Computed values

MACE-MPA-0 (machine-learned potential) gives SnPbGe2Se4 (P4/mmm) a cell volume per atom of 26 Å^3/atom.
GGA-PBE gives TiZrGeSi₃ (C2) a theoretical energy gap of 0.0 eV.
GGA-PBEsol predicts that the (001) surface plane of low cristobalite (SiO₂) (t_film = 5.3 Å) has a mean nearest-neighbour (NN) spacing of 1.572 Å, a film thickness t from the outermost nuclear positions of 3.543 Å and a minimum distance between any two atoms of 1.528 Å.
PET-MAD-S 1.6 (machine-learned potential) predicts that a RuTiGe(001) slab (P4/nmm) (t_film = 18.2 Å) has a surface energy σ of 0.9 J m⁻².